* alpha-Al2O3, Ta(Al) defect, under the most favourable growth conditions for the dopant, Δμ_Ta = -0.03 eV and Δμ_Al = -1.7 eV relative to the elemental phases: r²SCAN with HSE06 band edges (remark: not checked against measurements) formation energy with Fermi level in mid gap 1.88 eV